Calculated properties

We ran PBEsol on Zr5Co (space group P4/mmm, No. 123) and found that its density of states within about 0.2 eV of the Fermi level is 1.069 states/eV per atom, its shear modulus (Hill average) is 39.29 GPa, its Young's modulus (Hill average) is 105.5 GPa, its elastic constant C11 is 188.7 GPa, its elastic constant C12 is 71.82 GPa and its elastic constant C13 is 89.55 GPa.
When SrZnAg (space group P-6m2, No. 187) is calculated with r2SCAN, the density of states within about 0.2 eV of the Fermi level is 0.558 states/eV per atom, the mean Fermi velocity is 6.482 10⁵ m/s, the Drude plasma energy (mean over directions) is 5.708 eV, the Drude plasma energy (in the basal plane) is 6.164 eV, the Drude plasma energy (along c) is 4.664 eV and the resistivity times mean free path, ρλ (mean over directions) is 12.81 10⁻¹⁶ Ω m².
When LaPd2Ga (space group P63/mmc, No. 194) (at the lattice parameters of ScPd2Ga) is calculated with mBEEF, the density of states within about 0.2 eV of the Fermi level is 0.420 states/eV per atom.
When BaMg3La2 (space group P4/mmm, No. 123) (-3% [110] uniaxial strain) is calculated with PBEsol, the density of states within about 0.2 eV of the Fermi level is 0.924 states/eV per atom, the energy relative to the unstrained cell is 4.085 meV/atom and the uniaxial stress, positive in tension is -1.360 GPa.
We ran PBEsol on InGeP (space group Cm, No. 8) and found that its density of states within about 0.2 eV of the Fermi level is 0.441 states/eV per atom and its mean Fermi velocity is 10.02 10⁵ m/s.
We ran r2SCAN+D3(BJ)+SOC on 1T-VS2 and found that its density of states within about 0.2 eV of the Fermi level is 0.330 states/eV per atom, its largest spin moment on one atom is 1.136 μB and its largest orbital moment on one atom, in size is 0.018 μB.
When Hf5Si (space group R32, No. 155) is calculated with PBEsol, the density of states within about 0.2 eV of the Fermi level is 0.672 states/eV per atom.
We ran PBEsol on WPd3 (space group I4/mmm, No. 139) (2.5 GPa) and found that its density of states within about 0.2 eV of the Fermi level is 0.646 states/eV per atom and its mean Fermi velocity is 3.972 10⁵ m/s.
We ran SOGGA on HfCoP (space group P-62m, No. 189) (at the lattice parameters of NbCoP) and found that its density of states within about 0.2 eV of the Fermi level is 0.567 states/eV per atom.
We ran LDA on Au2Al (space group I4/mcm, No. 140) (remark: doubtful) and found that its density of states within about 0.2 eV of the Fermi level is 0.210 states/eV per atom.
When Y3ScPt4 (space group P4/mmm, No. 123) is calculated with LDA (remark: doubtful), the density of states within about 0.2 eV of the Fermi level is 0.519 states/eV per atom.
We ran TM on TaB (space group Cmcm) and found that its density of states within about 0.2 eV of the Fermi level is 0.211 states/eV per atom and its mean Fermi velocity is 6.567 10⁵ m/s.
We ran LDA on Ni3Al (space group I4/mmm) and found that its density of states within about 0.2 eV of the Fermi level is 1.152 states/eV per atom and its mean Fermi velocity is 1.980 10⁵ m/s.
We ran LDA+SOC on HfNbC2 (space group R-3m) (+3% biaxial strain in the (11-20) plane) (remark: doubtful: the average over energy may be far from the value at the Fermi level itself, and can even change the other way) and found that its density of states within about 0.2 eV of the Fermi level is 0.348 states/eV per atom.
We ran optB88-vdW on ScAlIn (space group F-43m, No. 216) and found that its density of states within about 0.2 eV of the Fermi level is 0.730 states/eV per atom and its mean Fermi velocity is 3.901 10⁵ m/s.
When W3Ru (space group Pm-3n, No. 223) (at the lattice parameters of Ta3Ru) is calculated with HSE06, the density of states within about 0.2 eV of the Fermi level is 0.699 states/eV per atom.
When Mo3As (space group Pm-3n, No. 223) (at the lattice parameters of Nb3As) is calculated with r2SCAN+SOC (remark: doubtful), the density of states within about 0.2 eV of the Fermi level is 0.756 states/eV per atom.
When GaBAsSb (space group Pmm2, No. 25) (3 GPa) is calculated with r2SCAN, the density of states within about 0.2 eV of the Fermi level is 0.029 states/eV per atom.
We ran PBEsol on Ti3Zn2Ga (space group P4/mmm, No. 123) (biaxial ε_∥ = -1.5%, (001) plane) and found that its density of states within about 0.2 eV of the Fermi level is 0.951 states/eV per atom, its energy relative to the unstrained cell is 3.024 meV/atom and its mean in-plane stress, positive in tension is -2.200 GPa.
We ran optB88-vdW on 1T-SiTe2 (space group P-3m1, No. 164) (+1% [11-20] uniaxial strain) (remark: doubtful) and found that its density of states within about 0.2 eV of the Fermi level is 0.482 states/eV per atom.
We ran LDA on Mg2AgAl (space group P63/mmc, No. 194) and found that its density of states within about 0.2 eV of the Fermi level is 0.274 states/eV per atom.
When BaScMg (space group Imma) is calculated with LAK, the density of states within about 0.2 eV of the Fermi level is 1.193 states/eV per atom.
We ran PBEsol on Sr2Fe2OS2Cl2 (space group I4/mmm, No. 139) (+1% [001] uniaxial strain) and found that its density of states within about 0.2 eV of the Fermi level is 0.410 states/eV per atom, its spin polarisation near the Fermi level is -66.77 %, its largest spin moment on one atom is 3.350 μB, its energy relative to the unstrained cell is 0.449 meV/atom and its uniaxial stress, positive in tension is 0.835 GPa.
When Ta5Pt (space group C2/m, No. 12) (biaxial ε_∥ = +1.5%, (100) plane) is calculated with PBEsol, the density of states within about 0.2 eV of the Fermi level is 0.689 states/eV per atom, the energy relative to the unstrained cell is 7.114 meV/atom and the mean in-plane stress, positive in tension is 4.291 GPa.
When NbMo4 (space group R-3m) (on the lattice of VMo4) is calculated with r2SCAN, the density of states within about 0.2 eV of the Fermi level is 0.464 states/eV per atom.
We ran WC on In2AlNSb2 (space group P3m1, No. 156) and found that its density of states within about 0.2 eV of the Fermi level is 0.203 states/eV per atom.
We ran r2SCAN on SnSiC (space group Cm, No. 8) and found that its density of states within about 0.2 eV of the Fermi level is 0.244 states/eV per atom.
We ran HSE06 on KSrPdAg (space group Amm2, No. 38) and found that its density of states within about 0.2 eV of the Fermi level is 0.249 states/eV per atom and its mean Fermi velocity is 4.547 10⁵ m/s.
We ran rev-vdW-DF2 on W3Mo3Al2 (space group R32) and found that its density of states within about 0.2 eV of the Fermi level is 0.452 states/eV per atom.
We ran LDA on HfZrIn (space group P4/nmm, No. 129) (biaxial ε_∥ = -3.6%, (110) plane) and found that its density of states within about 0.2 eV of the Fermi level is 0.862 states/eV per atom.
We ran HSE06 on NbTiCN (space group P-6m2, No. 187) and found that its density of states within about 0.2 eV of the Fermi level is 0.332 states/eV per atom.
When MgY2Co2 (space group Immm) (at 1.5 GPa) is calculated with r2SCAN, the density of states within about 0.2 eV of the Fermi level is 0.504 states/eV per atom.